First-principles data

Fe2SeS (P4mm) | r²SCAN+rVV10 shifted to the HSE06 gap | computed blueshift of the absorption onset from the bandgap 0.11 eV | direct absorption onset at α = 10 μm⁻¹ 2.82 eV | direct-transition absorption coefficient α(589 nm) 2.5 per μm | ideal PCE at 0.5 μm absorber thickness (direct transitions only) 19.4 %